Simulation summary

| compound | space group | case | functional | remark | result |
|---|---|---|---|---|---|
| BaPt2AsSb | P2_1/m | (0 1 0) surface, 9.3 Å thick film | DFT-r2SCAN | - | work function Φ 3.73 eV |
| Sc3Cu2 | P4/mmm | (101) surface, 12.6 Å film | BEEF-vdW | doubtful: it includes the strain energy of another functional's geometry | surface formation energy 1.46 J m⁻² |
| Fe7Co | I4/mmm | - | DFT-r2SCAN | - | electronic density of states near the Fermi level (within about 0.4 eV) 0.610 states/eV per atom; spin polarisation near the Fermi level -38.81 %; maximum local spin moment 2.652 Bohr magnetons |
| CoNiCu | P4/nmm | (100) surface, 6.2 Å film | DFT-PBEsol | - | surface formation energy 2.50 J m⁻² |
| Cs3TlK4S4 | Pm | - | DFT-PBEsol | doubtful | directionally averaged hole effective mass (harmonic mean) 1.783 m0 |
| Ti3Fe4Ga | P4/mmm | (1 1 0) surface, 4.1 Å thick film | SOGGA | doubtful | net magnetic moment μ 0.52 μ_B/atom |
| Mn3WO6 | R-3 | neutral Mn vacancy defect, 40-atom supercell, elemental reference states | DFT-PBEsol | not the ground state | formation energy 0.14 eV |
| LaNiRhSn2 | P4/nmm | neutral antisite Rh on the Ni sublattice, 30-atom supercell, elemental reference states | DFT-PBEsol | - | formation energy -0.32 eV |
| HfZrO4 | I41md | neutral Hf vacancy, 24-atom cell | DFT-PBEsol | - | net spin magnetic moment per cell 4 Bohr magnetons; maximum local spin moment 0.660 Bohr magnetons |
| HfSSe | C2/c | nanosheet, N = 2 layers | HSE06+D3 | - | computed bandgap 1.57 eV |
| As2O3 | C2 | nanosheet, N = 3 layers | r2SCAN+D3(BJ) | - | directionally averaged hole effective mass (harmonic mean) 1.080 m0 |
| K2BaCd2Te4 | P-1 | Cd-site Cu, 1 out of 6 | DFT-r2SCAN | doubtful: the result may have an error that comes from the set-up or the analysis | mean distance between the dopant and its 4 nearest neighbours 2.833 Å |
| Rb2GeCl4Br2 | I4/mmm | neutral Ge vacancy defect, 36-atom supercell, elemental reference states | DFT-PBEsol | - | formation energy 6.63 eV |
| InAl2NAs2 | I-4m2 | neutral As vacancy defect, supercell size: 30 atoms | CAM-B3LYP | - | computed widest band gap in the vicinity of the Fermi level 2.837 eV; computed HOMO-LUMO gap 2.837 eV; net spin magnetic moment per cell 1 Bohr magnetons; maximum local spin moment 0.050 Bohr magnetons |
| Re2WNi12 | I4/m | - | MACE-MPA-0 (machine-learned potential) | - | formation enthalpy -0.07 eV/atom |
| Sr2Zr3O8 | C2/m | Sc substituting for Zr (site 2 of 2), 1 in 6 | DFT-r2SCAN | - | net spin magnetic moment per cell 1 Bohr magnetons; maximum local spin moment 0.180 Bohr magnetons |